Calculations on the gas-phase reaction LaCp3(NCMe) → LaCp3 + MeCN (NCMe: acetonitrile) with a collision-limit estimate on PBE0-D3(BJ) (remark: not checked against measurements) yield a log10 of the upper limit to the high-pressure-limit rate constant (s⁻¹) at 200 °C of 9.9, a log10 of the upper limit to the high-pressure-limit rate constant (s⁻¹) at 300 °C of 11.2 and a log10 of the upper limit to the high-pressure-limit rate constant (s⁻¹) at 400 °C of 12.1. Calculations on an O atom (neighbours Zn at 1.90 Å (which has 4 O), Zn at 1.96 Å (4 O), Zn at 1.97 Å (3 O), In at 2.19 Å (6 O); H at 2.14 Å; 2.02 Å from the defect) at an O vacancy holding one H (charge -1; as H on metal; the missing O was bonded to 1 Ga and 2 Zn; nearest metals Zn at 1.6 Å, Ga at 1.6 Å, Zn at 2.2 Å, Zn at 2.6 Å and In at 3.3 Å) in amorphous mixed oxide of indium, gallium and zinc in the atomic proportions 2:1:1 with DFT-r2SCAN (remark: not checked against measurements; a learned potential made the glass; the structure isn't a minimum in HSE06; it may ionize in a larger cell; metals trap two of the electrons, and in HSE06 such forms are almost never as stable as charge +1; without the cell's charged background, about 0.2 eV higher per unit of positive charge; with the core hole its sign may differ) yield an O 1s binding energy shift in the initial-state approximation, relative to the O mean in the pristine film of -0.42 eV and an initial-state O 1s core-level binding energy shift relative to the same atom in the defect-free structure of -0.47 eV. Calculations on a vacuum-separated ZrO<sub>2</sub> (110) slab containing 8 cation planes and constructed from the non-centrosymmetric orthorhombic structure (space group Pca2_1) (top and bottom surfaces each with 1 adsorbed NH<sub>3</sub> per 37 Å² cell, polar direction c) with r2SCAN+rVV10 (remark: not checked against measurements) yield an average M–NH<sub>2</sub> bond length for surface NH<sub>2</sub> coordinated to 2 cations of 2.34 Å, an average Bader charge on surface NH<sub>2</sub> groups coordinated to 2 metal atoms of -0.63 e, a mean cation–O bond length for 3-coordinate O at the surface of 2.12 Å, a mean QTAIM charge of surface O with 3 nearest-neighbour cations of -1.31 e, an avg. M–OH bond length (surface OH, bound to 1 cation) of 1.96 Å and an average Bader charge of surface OH bonded to 1 cation of -0.67 e. With r2SCAN ΔSCF, we obtain for C on Al's site next to Mg on Al's site in alpha-Al2O3 [R-3c] (charge 0, atom: O with 1 C at 1.28 Å, 1 Mg at 2.04 Å and 1 Al at 2.22 Å, 1.3 Å from the defect) (remark: such values missed their lab check) an O 1s binding energy shift with respect to the pristine bulk of 2.22 eV, an initial-state contribution to the O 1s core-level shift relative to the perfect crystal of 2.19 eV and a final-state term of the O 1s CLS (referenced to the defect-free bulk) of 0.03 eV. Calculations on C<sub>i</sub> in copper [Fm-3m] with LAK + defect scattering theory yield a specific residual resistivity (dilute limit) of 8.59 μΩ cm per at.%. Calculations on cyclo[CH(O)CH<sub>2</sub>CH<sub>2</sub>CHCHCH]* + * → cyclo[CCHCH(O)CH<sub>2</sub>CH<sub>2</sub>CH]* + H* over Ru(0001) with harmonic transition-state theory on rev-vdW-DF2 (remark: this method missed its lab check on barriers) yield a log₁₀ of the forward rate constant k<sub>f</sub> (s⁻¹) at 200 °C of 8.7, a log₁₀ of the forward rate constant k<sub>f</sub> (s⁻¹) at 300 °C of 9.5, a log₁₀ of the forward rate constant k<sub>f</sub> (s⁻¹) at 400 °C of 10.1 and a common logarithm of the rate constant of the back reaction in s⁻¹ per site, at 300 °C and unit coverages of 8.8. With DFT (LDA), we obtain for ML SnTe (structure type: SnS) (in a form with no polar shift, on the polar form's lattice) (remark: not checked against measurements; it has no polar well) an energy referenced to the polar state of 0.00 meV per 4-atom cell. Calculations on an ordered monolayer of the phosphonic acid C10H6F17O3P (R-PO(OH)2 → RPO3H* + ½ H2, R = 1H,1H,2H,2H-perfluorodecyl) on bare TiN(100) (3.74 molecules per nm², 2 per cell) with r2SCAN+rVV10 on rev-vdW-DF2 geometries (remark: this kind of calculation missed its lab check; such changes were mostly too negative) yield a work function shift ΔΦ on coating of 1.81 eV.